Simulation summary

r2SCAN run on Co1 Mn3 Si2 V2 in R3m, (11-20) facet, slab thickness = 5.9 Å (remark: doubtful) finished: average nearest-neighbor distance ⟨dNN⟩ = 2.375 Å, z_max − z_min of the slab's atomic positions = 4.405 Å, shortest interatomic distance = 2.286 Å
HSE06 run on Ba4CoTaO8 in Cmmm, K substituting for Ba (site 2 of 2), 1 in 12 (remark: doubtful: the step to a band edge, which was taken from another method's bands, may not hold here) finished: theoretical width of the largest electronic gap close to EF = 0.851 eV
PET-OMat-S (machine-learned potential) run on ScTiSi in P4/nmm finished: V/N = 18.2 Å3/atom
HSE06 run on As2 In6 P4 Sb1 Sn1 in C2, small pair separation (remark: doubtful: it includes the strain energy of another functional's geometry) finished: pair interaction energy (negative = attractive) = -0.093 eV
HSE06 run on VPd5 in Cmmm (remark: doubtful: it includes the strain energy of another functional's geometry) finished: formation energy per atom = -0.38 eV/atom
HSE06 run on Ca6 O1 S1 Si2 in C2/m finished: conduction-band effective mass = 0.25 mₑ
PBEsol run on Nb1 Ru1 Ta1 in Fmm2 finished: θD from elastic constants = 302.4 K
LDA run on YVGe in P4/nmm, (100) surface, 3.9 Å film finished: WF = 3.37 eV
r2SCAN run on Ge2 Si2 Ti3 V1 in Pmmm finished: N(E) within ~0.4 eV of EF = 0.580 states/eV per atom
r²SCAN-L run on C1 N1 O2 Sc4 in I4/mmm finished: N(E) within ~0.4 eV of EF = 0.199 states/eV per atom
LDA run on Pt3Te2 in R32, (10-11) surface, 14.1 Å film finished: WF = 4.78 eV
r²SCAN+D3(BJ) run on LiH2N in C2/c finished: conduction-band effective mass = 0.54 mₑ
LDA run on Nb2Ru in P-3m1 finished: N(E) within ~0.4 eV of EF = 0.654 states/eV per atom
HSEsol run on Ca2Ni3O8 in C2/m, (110) surface, 15.0 Å film finished: theoretical smallest direct gap = 2.035 eV
PBEsol+D3(BJ) run on Ga6 N5 P1 in R3 finished: theoretical width of the largest electronic gap close to EF = 1.154 eV, theoretical gap between the highest occupied and lowest unoccupied levels = 1.154 eV
r²SCAN+rVV10 run on Co1 P1 Ti1 in Pnma, (010) facet, slab thickness = 5.3 Å finished: WF = 4.42 eV